Compound; System; Functional; Remark; Result
amorphous HfO2 with 6.7 OH per nm²; "reaction [C3H7O]* + Hf(NMe2)4 → NMe2* + [C3H7O]Hf(NMe2)3 (Hf(NMe2)4 = tetrakis(dimethylamido)hafnium) at a full inhibitor layer of isopropanol (bound by iPrOH + OH* → C3H7O* + H2O; 5.0 per nm²), 1.19 nm² cell, gas at 10 Pa"; transition-state theory on ωB97M-V//r²SCAN+rVV10; "not checked against measurements; from a constrained structure, not a true saddle; one patch of a glass that a learned potential made; the separated products may be too high; the top may be a constrained point on the way into the layer; with estimated vibrations"; "log10 of the net rate per site in s⁻¹ at 150 °C, for this reaction in the absence of competing ones -28.7; log10 of the net rate per site in s⁻¹ at 250 °C, for this reaction in the absence of competing ones -24.7; log10 of the net rate per site in s⁻¹ at 350 °C, for this reaction in the absence of competing ones -22.0"
Ru(0001) slab carrying a complete H adlayer in the fcc hollows; tetrakis(ethylmethylamido)hafnium adsorbed, surface cell area 1.01 nm²; r²SCAN+rVV10; crowded by its periodic images; "shortest H–Ru distance between the molecule and the surface (H in the molecule, Ru in the surface) 2.87 Å; Bader charge of the adsorbate 0.12 e"
a-Si3N4 slab terminated by NH2 (4.3 nm⁻²) and NH (4.3 nm⁻²); "reaction N-[C6H12BO2]* + HfCl4 → N-HfCl3* + [C6H12BO2]Cl at a full inhibitor layer of pinacolborane (bound by HBpin + H* → BC6H12O2* + H2; 1.7 per nm²), less one molecule per cell,, surface cell area 1.16 nm²"; optB88-vdW//r²SCAN+rVV10; "not checked against measurements; its edge-sharing tetrahedra may be unusually reactive; one patch of a glass that a learned potential made; the slab has a lower form"; "ETS − E(separated reactants) 0.30 eV; activation barrier relative to the adsorbed state 2.33 eV; reaction energy from the separated reactants to the adsorbed products -0.51 eV; reaction energy between isolated reactants and isolated products 0.39 eV"
Ge(100)-(2×1):H with one H per dimer atom; (tert-butyl)phosphine adsorbed, surface cell area 1.28 nm²; rev-vdW-DF2//r²SCAN+rVV10; not checked against measurements; molecular ΔE_ads (negative for binding) -0.32 eV
bare TiN(100); "reaction Ru(tmm)(CO)3 → Ru(tmm)(CO)2* + CO* (Ru(tmm)(CO)3 = tricarbonyl(trimethylenemethane)ruthenium) at a full inhibitor layer of butanoic acid (bound by nPrCOOH → C4H7O2* + ½ H2; 5.6 per nm²), less one molecule per cell,, 1.78 nm² cell"; rev-vdW-DF2//r²SCAN+rVV10; "not checked against measurements; a higher saddle may lie on the way; from a constrained structure, not a true saddle; its electronic state is in doubt"; activation barrier relative to the adsorbed state 2.84 eV
bare TaN(100) (cubic, distorted); 3-hexyne adsorbed, surface cell area 1.54 nm²; optB88-vdW//r²SCAN+rVV10; "not checked against measurements; a structure isn't fully relaxed; its electronic state is in doubt; the ideal slab's distortion is peculiar to this cell"; molecular ΔE_ads (negative for binding) -2.24 eV
amorphous SiO2 with 4.1 OH per 100 Å² of surface; "reaction O-H* + RuO4 → O-RuO3(OH)* at a full inhibitor layer of (dimethylamino)dimethyl(octyl)silane (bound by SiMe2(nOct)(NMe2) + H* → SiC10H23* + C2H7N; 2.8 per nm²), less one molecule per cell,, surface cell area 1.45 nm²"; r²SCAN+rVV10; "not checked against measurements; one patch of a glass that a learned potential made; the reference layer relaxed to a lower form; the slab has a lower form"; reaction energy from the separated reactants to the adsorbed products 0.77 eV
AlN(0001), with NH2 on three in four of the top Al atoms and NH3 on the rest, carrying the product of N-H* + Ru(dmpd)2 → N-Ru(dmpd)* + Hdmpd; reaction Ru(dmpd)* + H2 → RuH* + Hdmpd, 1.00 nm² cell, gas at 10 Pa; transition-state theory on HSE06-D3(BJ)//r²SCAN+rVV10; "not checked against measurements; a structure isn't fully relaxed; the polar slab has an unscreened field; the precursor's own reaction is doubtful; the product can fall back, so it assumes a further step that takes 1 s; the reference surface relaxed to a lower form; the saddle may be that of another motion"; "log10 of the net rate per site in s⁻¹ at 150 °C, for this reaction in the absence of competing ones -15.4; log10 of the net rate per site in s⁻¹ at 250 °C, for this reaction in the absence of competing ones -14.3; log10 of the net rate per site in s⁻¹ at 350 °C, for this reaction in the absence of competing ones -12.5; log10 of the net rate per site in s⁻¹ at 450 °C, for this reaction in the absence of competing ones -9.5"